F1 I2 La1 [#194] by r²SCAN+rVV10 => electron density of states mass 1.5 m_e, effective density of conduction states at 300 K 4.5e+19 per cm³, distance to the next conduction band 0.00 eV, hole mass 1.7 m_e, hole density of states mass 2.7 m_e, effective density of valence states at 300 K 1.1e+20 per cm³
CmTeI [#59] by r²SCAN+rVV10 => net moment 0.00 μB per formula unit
Ta12Sn3Sb [Pmmm] by r2SCAN => interband ε2 (3 eV) 17, interband ε2 (5 eV) 12
C8H4Cu3N7 [#15] by r²SCAN+rVV10 shifted to the HSE06 gap => refractive index at long wavelengths 2.01, electronic permittivity 4.05, refractive index at 589 nm 2.10, birefringence at long wavelengths 0.329, birefringence at 589 nm 0.392, Abbe number 14
Co1 Ga2 Ru1 Y1 [#119] by r2SCAN => states at the Fermi level per eV per atom of its element (Y 4d) 0.27, states at the Fermi level per eV per atom of its element (Co 3d) 0.69, states at the Fermi level per eV per atom of its element (Ru 4d) 0.39, states at the Fermi level per eV per atom of its element (Ga 4s) 0.012, states at the Fermi level per eV per atom of its element (Ga 4p) 0.23
La6RhSn2 [P-62m] by r2SCAN => calculated band gap 0.00 eV
Mn1 Nb1 Pd2 [#123] by r2SCAN => plasma frequency 4.16 eV, rms Fermi velocity 4.96 ×10⁵ m/s, resistivity times mean free path 15.3 ×10⁻¹⁶ Ω m², lowest plasma frequency 3.84 eV, highest plasma frequency 4.75 eV, resistivity times mean free path along best axis 12.4 ×10⁻¹⁶ Ω m²
Fr2NpI6 [Fm-3m] by r²SCAN+rVV10 => net moment 0.00 μB per atom
Li3Tl [Fm-3m] by r2SCAN => wavelength (dip in reflectance) 490 nm, reflectance (dip in reflectance) 10 %
ordered CoGa0.8Al0.2 [#123] by r2SCAN => shear modulus 97.3 GPa, Young's modulus 248 GPa, Poisson ratio 0.28, density 8.61 g/cm³, hydrostatic bulk modulus 184 GPa, universal anisotropy index 0.79
Ba3B2N4 [Immm] by r2SCAN => electrons per atom (filled shells, Ba 5p) 5.9, band centre from the valence band top (filled shells, Ba 5p) -12.09 eV, electrons per atom (filled shells, B 2p) 1.5, band centre from the valence band top (filled shells, B 2p) -3.04 eV, electrons per atom (filled shells, N 2p) 4.4, band centre from the valence band top (filled shells, N 2p) -2.26 eV
wurtz-stannite AgCd2GaSe4 by r²SCAN+rVV10 => electron density of states mass 0.10 m_e, effective density of conduction states at 300 K 8.2e+17 per cm³, distance to the next conduction band 1.35 eV, hole mass 0.81 m_e, hole density of states mass 1.1 m_e, effective density of valence states at 300 K 2.9e+19 per cm³